First-principles data

Q: What does ωB97M-V//ωB97X-D3(BJ) give for electron-attachment-induced dissociation of gaseous C2F5CH2OH into H and isomerized CF3CF2CHOH⁻ (parent molecule: 2,2,3,3,3-pentafluoro-1-propanol) (remark: not checked against measurements)?
A: The 0 K thermochemical limit for the reaction is 0.44 eV.

Q: What does CCSD(T)//ωB97X-D3(BJ) give for the gas-phase dissociative ionization e⁻ + HfEtCl3 → HfEtCl2 + Cl⁺ + 2 e⁻ (remark: not checked against measurements)?
A: The 0 K thermochemical limit for the reaction is 18.33 eV.

Q: What does r²SCAN-D4//ωB97X-D3(BJ) give for the gas-phase dissociative ionization e⁻ + SnMe2Br2 → SnMe2Br⁺ + Br + 2 e⁻ (remark: not checked against measurements)?
A: The 0 K thermochemical limit for the reaction is 10.42 eV.

Task: estimate the PBE0-D3(BJ)//ωB97X-D3(BJ) result for the loss of F⁻ on electron attachment to an isolated CF3CF=CHF molecule to leave neutral CF3CFCH (parent molecule: (Z)-1,2,3,3,3-pentafluoropropene) (remark: not checked against measurements).
Answer: 0 K thermochemical limit for the reaction 1.94 eV

Q: What does B2GP-PLYP-D3(BJ)//ωB97X-D3(BJ) give for dissociative electron ionisation of isolated CoCl2(AsH3) (products: CoCl2, AsH3⁺, 2 e⁻) (remark: not checked against measurements)?
A: The 0 K thermochemical limit for the reaction is 10.21 eV.

Q: What does r²SCAN-D4//ωB97X-D3(BJ) give for gas-phase negative ion formation via e⁻ + SiF3(O2CH) → SiF2(O2CH) + F⁻ (remark: not checked against measurements)?
A: The 0 K thermochemical limit for the reaction is 3.38 eV.

Q: What does PBE0-D3(BJ)//ωB97X-D3(BJ) give for the gas-phase dissociative electron attachment e⁻ + InH3(OH2) → InH2(OH2) + H⁻ (remark: not checked against measurements)?
A: The 0 K thermochemical limit for the reaction is 2.40 eV.

Task: estimate the CCSD(T)//ωB97X-D3(BJ) result for the gas-phase ion-pair formation e⁻ + Ir(CO) → Ir⁻ + CO⁺ + e⁻ (remark: not checked against measurements).
Answer: 0 K thermochemical limit for the reaction 15.05 eV

Q: What does ωB97M-V//ωB97X-D3(BJ) give for the gas-phase dissociative ionization e⁻ + AlCl2(OPh) → AlCl(OPh)⁺ + Cl + 2 e⁻ (remark: not checked against measurements)?
A: The 0 K thermochemical limit for the reaction is 12.42 eV.

Task: estimate the ωB97M-V//ωB97X-D3(BJ) result for the gas-phase dissociative electron attachment e⁻ + n-Si4H10 → SiH3SiHSiH2SiH3 + H⁻ (parent molecule: tetrasilane) (remark: not checked against measurements).
Answer: 0 K thermochemical limit for the reaction 2.90 eV

Task: estimate the B2GP-PLYP-D3(BJ)//ωB97X-D3(BJ) result for the gas-phase electron-impact dissociative ionization AlBrI + e⁻ → Br⁺ + AlI + 2e⁻ (remark: not checked against measurements).
Answer: 0 K thermochemical limit for the reaction 14.09 eV

Task: estimate the CCSD(T)//ωB97X-D3(BJ) result for the gas-phase ion-pair formation e⁻ + InMe(NMe2) → In(NMe2)⁺ + CH3⁻ + e⁻ (remark: not checked against measurements).
Answer: 0 K thermochemical limit for the reaction 7.65 eV

Q: What does PBE0-D3(BJ)//ωB97X-D3(BJ) give for the gas-phase ion-pair formation e⁻ + HfF3(NMe2) → HfF3⁺ + NMe2⁻ + e⁻ (remark: not checked against measurements)?
A: The 0 K thermochemical limit for the reaction is 11.63 eV.

Q: What does r²SCAN-D4//ωB97X-D3(BJ) give for electron-impact ion-pair formation from gas-phase HCHO giving HCO⁺ and H⁻ (remark: not checked against measurements)?
A: The 0 K thermochemical limit for the reaction is 11.33 eV.

Q: What does PBE0-D3(BJ)//ωB97X-D3(BJ) give for the gas-phase dissociative electron attachment e⁻ + IrOF4 → IrF4⁻ + O (remark: not checked against measurements)?
A: The 0 K thermochemical limit for the reaction is -1.47 eV.

Task: estimate the B2GP-PLYP-D3(BJ)//ωB97X-D3(BJ) result for the gas-phase dissociative ionization e⁻ + HfF(NMe2)2 → Hf(NMe2)2⁺ + F + 2 e⁻ (remark: not checked against measurements).
Answer: 0 K thermochemical limit for the reaction 12.44 eV